crystal; symmetry; system; theory; remark; result; observed
alpha-aluminum fluoride; -; Ta at an interstitial site; r2SCAN with HSE06 band edges; "a lower state may be missing; spin-orbit coupling matters here, and is left out; less sure for a partly filled d or f shell; the host's gap may be too narrow"; "transition level ε(+/0) measured from the VBM 8.24 eV; transition level ε(+/0) measured down from the CBM 2.28 eV"; -
Zr on Mo's site in free-standing monolayer 2H-MoS2; -; -; r2SCAN+rVV10 + SOC; such values missed their lab check; "transition level ε(+/0) measured from the VBM -0.23 eV; transition level ε(+/0) measured down from the CBM 1.96 eV; vacuum-referenced (+1/0) charge transition level -6.35 eV; transition level ε(0/-) measured from the VBM 0.65 eV; transition level ε(0/-) measured down from the CBM 1.08 eV; vacuum-referenced (0/-1) charge transition level -5.47 eV"; -
beta-silicon nitride; -; Fe at an interstitial site, total magnetization (μB): 4 for q = +2, 3 for q = +1; HSE06; -; "transition level ε(2+/+) measured from the VBM 1.45 eV; transition level ε(2+/+) measured down from the CBM 4.32 eV"; -
tetragonal rutile tin dioxide; -; Pd at an interstitial site; G0W0 from r2SCAN + r2SCAN relaxation energies; "a lower state may be missing; less sure for a partly filled d or f shell; an unsure finite-size correction; the host's gap may be too narrow; not converged with the cell's size; not checked against measurements"; "transition level ε(4+/3+) measured from the VBM 0.64 eV; transition level ε(3+/2+) measured from the VBM 1.43 eV"; -
cubic strontium titanate; -; P at an interstitial site; r2SCAN with HSE06 band edges; "a lower state may be missing; a charge may not be stable; an unsure finite-size correction; the host's gap is unsure"; "transition level ε(5+/3+) measured from the VBM 2.56 eV; transition level ε(5+/3+) measured down from the CBM 0.77 eV"; -
zirconia; No. 137; Si substituting for O; r2SCAN with HSE06 band edges; "an unsure finite-size correction; the host's gap may be too narrow"; "transition level ε(6+/4+) measured from the VBM 4.41 eV; transition level ε(6+/4+) measured down from the CBM 1.30 eV"; -
monoclinic hafnium oxide; No. 14; Hg substituting for Hf, total magnetization (μB): 1 for q = +1, 0 for q = 0; DD-r2SCAN; -; "transition level ε(+/0) measured from the VBM 1.44 eV; transition level ε(+/0) measured down from the CBM 5.14 eV"; -
monolayer of SnO in vacuum with two neighboring oxygen atoms missing from the same plane; -; -; r2SCAN+rVV10 + SOC; such values missed their lab check; "transition level ε(-/2-) measured from the VBM 3.01 eV; transition level ε(-/2-) measured down from the CBM 0.39 eV; vacuum-referenced (-1/-2) charge transition level -2.85 eV"; -
single interstitial In atom in a-Si3N4; -; lowest-energy site per supercell, averaged over supercells; PBEsol on r2SCAN geometries; "not checked against measurements; a learned potential made the glass; the guest binds to a flaw of the glass in some cells"; transition level ε(3+/+) measured from the VBM 0.27 eV; -
zincblende Ge0.5Si0.5; -; K substituting for Ge; DD-RSH-CAM + a hydrogenic model with r2SCAN's band mass; not converged with the cell's size; "transition level ε(0/-) measured from the VBM 0.03 eV; transition level ε(0/-) measured down from the CBM 0.98 eV"; -
cubic gallium phosphide; -; Ni substituting for Ga; r2SCAN with HSE06 band edges; "less sure for a partly filled d or f shell; this method missed its lab check"; "transition level ε(0/-) measured from the VBM 0.66 eV; transition level ε(0/-) measured down from the CBM 1.60 eV; transition level ε(-/2-) measured from the VBM 1.61 eV; transition level ε(-/2-) measured down from the CBM 0.64 eV"; GaP (F-43m): defect level above the valence band 0.51 eV (for Ni, first acceptor, substitutional, DLTS), defect level below the conduction band 0.82 eV (for Ni, acceptor, one of two levels), defect level above the valence band 1.55 eV (for Ni, double acceptor (-/=)), defect level below the conduction band 0.82 eV (for Ni, second acceptor, substitutional, DLTS and transient capacitance)
Zr on Mo's site in free-standing monolayer 2H-MoSe2; -; -; dielectric-dependent range-separated hybrid r2SCAN; such values missed their lab check; "transition level ε(-/2-) measured from the VBM 1.80 eV; transition level ε(-/2-) measured down from the CBM 0.63 eV; vacuum-referenced (-1/-2) charge transition level -4.18 eV"; -
an extra Zn atom in amorphous SiO2 of ordinary density, built by bond switching; -; mean over cells' lowest sites; HSE06 on r2SCAN geometries; "not checked against measurements; the glass is a bond-switching model"; transition level ε(2+/0) measured from the VBM 3.24 eV; -
low quartz (silica); -; Ag at an interstitial site, net magnetization 1 μB (q = 0), 0 μB (q = -1), metastable geometry for q = 0; DD-r2SCAN; one charge is never the lowest (negative U); "transition level ε(0/-) measured from the VBM 5.71 eV; transition level ε(0/-) measured down from the CBM 4.87 eV"; -
α-alumina; No. 167; Mn substituting for Al, minimum-energy configuration at every charge state; DD-r2SCAN; not checked against measurements; "transition level ε(0/-) measured from the VBM 4.74 eV; pressure coefficient of ε(0/-1) − E_V 26 meV/GPa; pressure coefficient of the (0/-1) transition level relative to the conduction band, as depth below the CBM 24 meV/GPa"; -
Al substituting for B in free-standing single-layer h-BN; -; -; rev-vdW-DF2; such values missed their lab check; "transition level ε(0/-) measured from the VBM 3.81 eV; vacuum-referenced (0/-1) charge transition level -2.16 eV"; -
w-aluminum nitride; -; complex formed by Si substituting for Al and Ge substituting for Al, minimum-energy configuration at every charge state; DD-r2SCAN; "its two charges lie on unlike sites or axes; not checked against measurements"; "transition level ε(0/2-) measured from the VBM 5.96 eV; pressure coefficient of ε(0/-2) − E_V 21 meV/GPa; pressure coefficient of the (0/-2) transition level relative to the conduction band, as depth below the CBM 23 meV/GPa"; -
diamond cubic silicon; -; complex formed by substitutional In and substitutional B, total magnetization (μB): 1 for q = -1, 0 for q = -2; HISS; "the pair isn't bound at some charges; this method missed its lab check"; "transition level ε(-/2-) measured from the VBM 0.82 eV; transition level ε(-/2-) measured down from the CBM 0.60 eV"; -
wurtzite zinc oxide; -; vanadium substituting for Zn; HSE06; "less sure for a partly filled d or f shell; the host's gap may be too narrow; this method missed its lab check"; "transition level ε(3+/2+) measured from the VBM 0.69 eV; transition level ε(3+/2+) measured down from the CBM 1.86 eV; transition level ε(2+/+) measured from the VBM 1.40 eV; transition level ε(2+/+) measured down from the CBM 1.15 eV"; -
alpha-quartz GeO2; P3121; F on O's site; r2SCAN with HSE06 band edges; "the host's gap may be too narrow; the carriers probably lie mostly on the host's atoms; this method missed its lab check"; "transition level ε(+/-) measured from the VBM 4.07 eV; transition level ε(+/-) measured down from the CBM 1.41 eV"; -
Te_Ga defect in a free-standing GaTe monolayer; -; -; r2SCAN+rVV10; such values missed their lab check; "transition level ε(-/2-) measured from the VBM 2.31 eV; transition level ε(-/2-) measured down from the CBM -0.47 eV; vacuum-referenced (-1/-2) charge transition level -3.22 eV"; -
cubic boron arsenide; -; Mo at an interstitial site; G0W0 from r2SCAN + r2SCAN relaxation energies; "a lower state may be missing; less sure for a partly filled d or f shell; a charge may not be stable; not converged with the cell's size; not checked against measurements"; transition level ε(2+/+) measured from the VBM 0.07 eV; -
phosphorus substituting for sulfur in a free-standing black-phosphorus-like puckered SnS monolayer; -; -; HSE06; "the defect holds the carrier little better than the perfect sheet does; an unsure charge correction; such values missed their lab check"; "transition level ε(2+/+) measured from the VBM -0.30 eV; transition level ε(2+/+) measured down from the CBM 2.53 eV; vacuum-referenced (+2/+1) charge transition level -5.51 eV"; -
A-type lanthanum oxide; -; Al substituting for La, total magnetization (μB): 1 for q = +1, 0 for q = 0; r²SCAN; "the host itself traps this carrier about as well; this method missed its lab check"; "transition level ε(+/0) measured from the VBM 0.09 eV; transition level ε(+/0) measured down from the CBM 4.14 eV"; -
mixed W/S divacancy in a suspended 2H-WS2 monolayer; -; -; HSE06; such values missed their lab check; "transition level ε(+/0) measured from the VBM -0.10 eV; transition level ε(+/0) measured down from the CBM 2.47 eV; vacuum-referenced (+1/0) charge transition level -6.22 eV; transition level ε(0/-) measured from the VBM 1.39 eV; transition level ε(0/-) measured down from the CBM 0.97 eV; vacuum-referenced (0/-1) charge transition level -4.72 eV"; -
substitutional Br on the Se site in freestanding 1T-HfSe2 monolayer; -; -; rev-vdW-DF2; "a shallow level, mostly set by the cell's size; depends on the cell's size; such values missed their lab check"; "transition level ε(+/0) measured from the VBM 0.38 eV; transition level ε(+/0) measured down from the CBM 0.19 eV; vacuum-referenced (+1/0) charge transition level -5.32 eV"; -
Ti adatom defect in free-standing monolayer InSe; -; -; r2SCAN+rVV10; such values missed their lab check; "transition level ε(0/-) measured from the VBM 2.15 eV; transition level ε(0/-) measured down from the CBM -0.07 eV; vacuum-referenced (0/-1) charge transition level -4.12 eV"; -
S vacancy (V_S) in an unsupported 1T-SnS2 monolayer; -; -; rev-vdW-DF2; such values missed their lab check; "transition level ε(2+/+) measured from the VBM 0.34 eV; transition level ε(2+/+) measured down from the CBM 1.15 eV; vacuum-referenced (+2/+1) charge transition level -6.61 eV; transition level ε(+/0) measured from the VBM 0.66 eV; transition level ε(+/0) measured down from the CBM 0.82 eV; vacuum-referenced (+1/0) charge transition level -6.28 eV"; -
Cl on Sb's site in free-standing monolayer antimonene (buckled honeycomb); -; -; HSE06; "the same atoms are lower as another defect; such values missed their lab check"; "transition level ε(+/0) measured from the VBM -0.31 eV; transition level ε(+/0) measured down from the CBM 2.11 eV; vacuum-referenced (+1/0) charge transition level -5.55 eV; transition level ε(0/-) measured from the VBM 1.55 eV; transition level ε(0/-) measured down from the CBM 0.25 eV; vacuum-referenced (0/-1) charge transition level -3.69 eV"; -
tungsten trioxide; No. 14; S substituting for O, occupying 4e with 2 W neighbours at an average 1.97 Å; r2SCAN with HSE06 band edges; "a lower state may be missing; an unsure finite-size correction; the host's gap is unsure"; "transition level ε(6+/4+) measured from the VBM 2.13 eV; transition level ε(6+/4+) measured down from the CBM 0.97 eV"; -
cristobalite-like germanium diselenide; No. 122; O at an interstitial site; HSE06; "a lower state may be missing; the guest may have taken a host atom's site; the host's gap may be too narrow; this method missed its lab check"; "transition level ε(2+/0) measured from the VBM 0.40 eV; transition level ε(2+/0) measured down from the CBM 2.09 eV; transition level ε(0/2-) measured from the VBM 2.10 eV; transition level ε(0/2-) measured down from the CBM 0.39 eV"; -
Au_Pd in free-standing monolayer penta-PdS2; -; -; r2SCAN+rVV10 + SOC; such values missed their lab check; "transition level ε(+/0) measured from the VBM 0.48 eV; transition level ε(+/0) measured down from the CBM 0.93 eV; vacuum-referenced (+1/0) charge transition level -5.26 eV; transition level ε(0/-) measured from the VBM 1.80 eV; transition level ε(0/-) measured down from the CBM -0.39 eV; vacuum-referenced (0/-1) charge transition level -3.94 eV"; -